DFT results

We ran HSE06 on r2SCAN+rVV10 geometries on TiO₂ (anatase, 12 f.u.) with Ti partially replaced by 4 Mg and 8 Sb (most stable of the configurations tested, unstressed, monoclinic Cm) (remark: not checked against measurements) and found that its computed band gap is 2.81 eV. We ran DD-PBE0 on r2SCAN+rVV10 geometries on LaLuO₃ perovskite (Pnma phase, (110) film biaxially strained by +2%) (remark: not checked against measurements; 4f levels left out) and found that its computed band gap is 7.01 eV. We ran HSE06 on r2SCAN+rVV10 geometries on wurtzite ZnO with Ce on 4.17% of the cation sites and compensating vacancies on 4.17% of the cation sites (stress-free, one quasi-random Zn44Ce2O48 cell) (remark: this method missed its lab check) and found that its computed band gap (counting any defect levels) is 2.72 eV. When zinc-blende-type GaN alloyed with Mg and Ge at cation fractions of 8.33% and 8.33%, respectively (fully relaxed Ga₄₀Mg₄Ge₄N₄₈ supercell, one special quasi-random structure) is calculated with r2SCAN+rVV10 (remark: the same calculation in HSE06 missed its lab check), the computed band gap (counting any defect levels) is 1.88 eV. We ran HSE06 on r2SCAN+rVV10 geometries on wurtzite ZnO with 8.33% Cd on the cation sublattice ((0001)-oriented film at 0% biaxial strain, single Zn₄₄Cd₄O₄₈ special quasirandom structure, lowest unconstrained polarization-switching path found for 48 formula units) and found that its computed band gap (at the transition state) is 2.37 eV. When Hf₀.₅Zr₀.₅O₂:Tm (6.25 cat%) in the monoclinic P21/c phase with compensating V_O on 1.56% of sites (fully relaxed Hf₁₅Zr₁₅Tm₂O₆₃ supercell, one special quasi-random structure) is calculated with r2SCAN+rVV10 (remark: not checked against measurements; 4f levels left out), the computed band gap (counting any defect levels) is 4.09 eV. We ran HSE06 on r2SCAN+rVV10 geometries on a 5-layer stack of H-MoTe2 in AbA BcB AbA BcB CaC stacking (atomic planes listed from the bottom, A/B/C for anions and a/b/c for cations) (remark: not checked against measurements) and found that its computed band gap is 1.33 eV. When the polar Pca2₁ phase of Hf₀.₂₅Zr₀.₇₅O₂ with 3.12 cat.% Ba and compensating vacancies on 1.56% of O sites (fully relaxed Zr₂₄Hf₇BaO₆₃ supercell, one special quasi-random structure) is calculated with HSE06 hybrid DFT (remark: not checked against measurements), the computed band gap (counting any defect levels) is 5.34 eV. When cation-deficient wurtzite ZnO with 2.08% of cation sites vacant to compensate Y on 4.17% of cation sites (fully relaxed Zn₄₅Y₂O₄₈ supercell, one special quasi-random structure) is calculated with r2SCAN meta-GGA (remark: the same calculation in HSE06 missed its lab check), the computed band gap (counting any defect levels) is 1.35 eV. When Ca+Nb co-substituted rocksalt GaN (cation-site fractions: 16.7% Ca, 8.33% Nb) (fully relaxed Ga₃₆Ca₈Nb₄N₄₈ supercell, one special quasi-random structure) is calculated with HSE06 on r2SCAN+rVV10 geometries (remark: this method missed its lab check), the computed band gap (counting any defect levels) is 2.73 eV. We ran HSE06 on r2SCAN+rVV10 geometries on GaN in the flat-layer P6_3/mmc-type hexagonal structure (planarity imposed), with Ca on 16.7% and Si on 16.7% of cation sites (lattice-matched in plane to wurtzite (0001), biaxially strained by +2%, one SQS supercell (Ga₃₂Ca₈Si₈N₄₈)) (remark: this method missed its lab check) and found that its computed band gap (counting any defect levels) is 2.36 eV. We ran r2SCAN+rVV10 on Ga+La co-substituted rocksalt AlN (cation-site fractions: 4.17% Ga, 4.17% La) (fully relaxed Al₄₄Ga₂La₂N₄₈ supercell, one special quasi-random structure) (remark: the same calculation in HSE06 missed its lab check) and found that its computed band gap (counting any defect levels) is 4.27 eV. We ran HSE06 on r2SCAN+rVV10 geometries on ZrO₂:Y,Cl (antipolar Pbca, Y = 6.25% of cations, Cl = 3.12% of anions) (fully relaxed Zr₃₀Y₂O₆₂Cl₂ supercell, one special quasi-random structure) (remark: not checked against measurements) and found that its computed band gap (counting any defect levels) is 5.32 eV. We ran HSE06 on r2SCAN+rVV10 geometries on (Ba, Ta)-codoped t-Hf₀.₅Zr₀.₅O₂ (P42/nmc) with dopants on 3.12% and 6.25% of cation sites, respectively (fully relaxed Zr₁₅Hf₁₄Ta₂BaO₆₄ supercell, one special quasi-random structure) (remark: not checked against measurements; the tetragonal cell is distorted, and is tetragonal only on average) and found that its computed band gap (counting any defect levels) is 5.43 eV. When a 1T-CaI₂ bilayer in the AA (AbC AbC) configuration (atomic planes listed from the bottom, A/B/C for anions and a/b/c for cations) is calculated with HSE06 on r2SCAN+rVV10 geometries (remark: not checked against measurements), the computed band gap is 4.89 eV. We ran HSE06 on r2SCAN+rVV10 geometries on Mg/Ti co-substituted wurtzite AlN with cation-site fractions of 16.7% Mg and 16.7% Ti ((0001) film, +2% biaxial strain, Al₃₂Mg₈Ti₈N₄₈ SQS cell, homogeneous polarization switching via the h-BN-like structure) and found that its computed band gap (at the transition state) is 1.47 eV. When Ca+Sn co-substituted rocksalt GaN (cation-site fractions: 4.17% Ca, 4.17% Sn) (fully relaxed Ga₄₄Ca₂Sn₂N₄₈ supercell, one special quasi-random structure) is calculated with HSE06 on r2SCAN+rVV10 geometries (remark: this method missed its lab check), the computed band gap (counting any defect levels) is 1.67 eV. When HfO₂ (Pbcn, SG 60) with titanium at 6.25% of cation sites (coherent with the (001) plane of the polar phase at 0% biaxial strain, in its own most stable orientation, one SQS supercell (Hf₃₀Ti₂O₆₄)) is calculated with HSE06 on r2SCAN+rVV10 geometries (remark: not checked against measurements), the computed band gap (counting any defect levels) is 5.09 eV. We ran DFT (PBEsol) on the polar Pca2₁ phase of HfO₂ with 6.25 cat.% Y and compensating vacancies on 1.56% of O sites ((001) film, 0% epitaxial strain, one Hf₃₀Y₂O₆₃ SQS supercell) (remark: not checked against measurements) and found that its computed band gap (counting any defect levels) is 3.42 eV. We ran HSE06 on r2SCAN+rVV10 geometries on the polar Pca2₁ phase of Hf₀.₅Zr₀.₅O₂ with 12.5 cat.% Ga and compensating vacancies on 3.12% of O sites ((001)-oriented film at -2% epitaxial strain, biaxial, one Hf₁₄Zr₁₄Ga₄O₆₂ special quasirandom structure, uniform switching through the t-phase) (remark: the tetragonal structure is distorted) and found that its computed band gap (at the transition state) is 4.46 eV. We ran r2SCAN meta-GGA on m-phase ZrO₂ (P21/c), Sr dopant at 3.12% of cation sites, O vacancies at 1.56% (charge-compensating) and 3.12% (uncompensated) of O sites (fully relaxed Zr₃₁SrO₆₁ supercell, one special quasi-random structure) (remark: not checked against measurements) and found that its computed band gap (counting any defect levels) is 0.98 eV. When a bilayer of MoSiGeN4 (N-Ge-N-Mo-N-Si-N from the bottom) on MoSi2N4 in AbBcBbA BcCaCcB stacking (stacking listed bottom to top, anions in uppercase, layers strained to a common in-plane lattice constant) is calculated with HSE06 on r2SCAN+rVV10 geometries (remark: not checked against measurements), the computed band gap is 1.43 eV. We ran HSE06 on r2SCAN+rVV10 geometries on zirconium-doped zinc blende Zn₀.₆₇Mg₀.₃₃O, 2.08% of cation sites, with vacancy compensation on 2.08% of cation sites (fully relaxed Zn₃₀Mg₁₆ZrO₄₈ supercell, one special quasi-random structure) (remark: this method missed its lab check) and found that its computed band gap (counting any defect levels) is 2.82 eV. We ran DFT-LDA on rock salt GaN with Be on 8.33% of the cation sites and Ge on 8.33% of the cation sites (stress-free, one quasi-random Ga40Be4Ge4N48 cell) (remark: the same calculation in HSE06 missed its lab check) and found that its computed band gap (counting any defect levels) is 0.83 eV. When (Sc, V)-codoped t-HfO₂ (P42/nmc) with dopants on 6.25% and 6.25% of cation sites, respectively (fully relaxed Hf₂₈Sc₂V₂O₆₄ supercell, one special quasi-random structure) is calculated with HSE06 on r2SCAN+rVV10 geometries (remark: not checked against measurements; the tetragonal cell is distorted, and is tetragonal only on average), the computed band gap (counting any defect levels) is 3.87 eV. When wurtzite ZnO with Ga on 12.5% of the cation sites and compensating vacancies on 6.25% of the cation sites (stress-free, one quasi-random Zn39Ga6O48 cell) is calculated with HSE06 hybrid DFT (remark: this method missed its lab check), the computed band gap (counting any defect levels) is 2.46 eV. When a bilayer of GaSe-type GaInS2 (S-Ga-In-S from the bottom) on SnSe2 in AbC AbbA stacking (stacking listed bottom to top, anions in uppercase, layers strained to a common in-plane lattice constant) is calculated with HSE06 on r2SCAN+rVV10 geometries (remark: not checked against measurements), the computed band gap is 1.41 eV. When Mg/Ti co-substituted wurtzite AlN with cation-site fractions of 8.33% Mg and 8.33% Ti ((0001) film, +3% biaxial strain, Al₄₀Mg₄Ti₄N₄₈ SQS cell, homogeneous polarization switching via the h-BN-like structure) is calculated with HSE06 on r2SCAN+rVV10 geometries, the computed band gap (at the transition state) is 2.30 eV. When an AbC–AbbA-stacked parallel van der Waals heterobilayer of GaSe-type InS on SnSe₂ (stacking listed bottom to top, anions in uppercase, layers strained to a common in-plane lattice constant) is calculated with HSE06 on r2SCAN+rVV10 geometries (remark: not checked against measurements), the computed band gap is 1.49 eV. We ran DFT-LDA on a bilayer of SnSSe (S-Sn-Se from the bottom) on ZrS2 in AbC AcB stacking (sites lettered from the bottom, anions in capitals, strained to a common lattice) (remark: not checked against measurements) and found that its computed band gap is 0.74 eV. When Li/Sc co-substituted wurtzite ZnO with cation-site fractions of 4.17% Li and 4.17% Sc (zero stress, single Zn₄₄Li₂Sc₂O₄₈ SQS, homogeneous polarization switching via the nonpolar h-BN-like phase) is calculated with HSE06 on r2SCAN+rVV10 geometries, the computed band gap (at the transition state) is 2.75 eV. When AlN in the flat-layer P6_3/mmc-type hexagonal structure (planarity imposed), with Ga on 16.7% and Lu on 16.7% of cation sites (fully relaxed Al₃₂Ga₈Lu₈N₄₈ supercell, one special quasi-random structure) is calculated with r2SCAN meta-GGA (remark: the same calculation in HSE06 missed its lab check), the computed band gap (counting any defect levels) is 2.63 eV.